Task: estimate the r2SCAN+rVV10 result for CuF8W (space group P-1, triclinic).
Answer: formation energy from the elements -2.58 eV atom⁻¹

Task: estimate the r2SCAN meta-GGA result for Ti7CrGa8 (space group I4/mmm).
Answer: net spin moment 0.00 μB/atom

Q: What does r2SCAN meta-GGA give for SrIn2WTe6 (space group P-3m1) (remark: the magnetic order is undecided)?
A: The net spin moment is 0.20 μB/atom.

Task: estimate the r2SCAN meta-GGA result for AlMo3N5 (space group P21, monoclinic).
Answer: cell volume per atom 10.2 Å³/atom

Q: What does r2SCAN meta-GGA give for Ga4AlAs5 (space group I-4m2)?
A: The compression modulus is 73 GPa.

Task: estimate the r2SCAN meta-GGA result for MgSc4Si2 (space group P31m, trigonal).
Answer: formation energy from the elements -0.52 eV atom⁻¹

Task: estimate the r2SCAN meta-GGA result for Ru8Si7V (space group Pm-3m, cubic).
Answer: compression modulus 279 GPa

Task: estimate the r2SCAN+rVV10 result for AlF2NSeSi (space group Cmcm, orthorhombic).
Answer: cell volume per atom 14.0 Å³/atom

Q: What does r2SCAN+rVV10 give for La2NPSe4 (space group P21, monoclinic)?
A: The formation energy from the elements is -1.57 eV atom⁻¹.

Task: estimate the r2SCAN+rVV10 result for the (100) surface of Cs2BaSnTe4 (space group I-42m) (remark: perhaps lowered by a distortion).
Answer: surface energy 0.27 J/m2

Task: estimate the r2SCAN meta-GGA result for HfLa2O5 (space group C2/c, monoclinic).
Answer: formation energy from the elements -3.77 eV atom⁻¹

Task: estimate the r2SCAN meta-GGA result for BaSi2Zr4 (space group P42/mnm, tetragonal) (remark: the magnetic order is undecided).
Answer: site magnetic moment (max.) 0.30 Bohr magnetons, spontaneous magnetization 0.00 T, spin polarization ratio at the Fermi energy (absolute value) 0.00 % and E(lowest non-FM order) − E(FM) -9 meV per magnetic atom

Task: estimate the HSE06 hybrid DFT result for Ca2Ru2O7 (space group Ima2).
Answer: calculated minimum direct band gap 1.75 eV

Q: What does r2SCAN+U+rVV10 give for CuFe2GeC2O4F12 (space group C2/c)?
A: The cell volume per atom is 12.8 Å³/atom.

Q: What does r2SCAN meta-GGA give for CuGa3O6 (space group P-31m, trigonal)?
A: The net spin moment is 0.00 μB/atom.

Q: What does r2SCAN meta-GGA give for Ir2MnW (space group Pmm2, orthorhombic)?
A: The site magnetic moment (max.) is 3.45 Bohr magnetons, the spontaneous magnetization is 0.00 T, the spin polarization ratio at the Fermi energy (absolute value) is 0.00 % and the E(lowest non-FM order) − E(FM) is -242 meV per magnetic atom.

Q: What does r2SCAN+U+rVV10 give for Mn2O7W (space group P3c1, trigonal)?
A: The cell volume per atom is 10.0 Å³/atom.

Q: What does r2SCAN+U give for AlBe3O8V2 (space group P21/m, monoclinic)?
A: The formation energy from the elements is -2.82 eV atom⁻¹.

Task: estimate the r2SCAN meta-GGA result for the (010) face of CaB2O4 (calcium metaborate) (space group P21/c, monoclinic).
Answer: surface energy 0.96 J/m2

Task: estimate the r2SCAN+U result for FeO5ScTa (space group P21/c, monoclinic).
Answer: ρ 5.80 g/cc and signed distance to the hull of all other phases (positive above) 16 meV per atom

Q: What does r2SCAN+rVV10 give for Bi2O6Pt (space group P-31c, trigonal)?
A: The ρ is 9.50 g/cc, the signed distance to the hull of all other phases (positive above) is 52 meV per atom and the cohesive energy Ec is 4.15 eV atom⁻¹.

Q: What does r2SCAN+rVV10 give for FeGePdS4Sn (space group Pc, monoclinic)?
A: The calculated band gap is 0.78 eV.

Q: What does r2SCAN meta-GGA give for a Bi5In10Nb3Ni15Zr12(31-3) slab (space group C2, monoclinic) (spin-restricted)?
A: The surface energy is 1.68 J/m2.

Q: What does r2SCAN+rVV10 give for GaNaSn7 (space group P3m1, trigonal)?
A: The compression modulus is 44 GPa.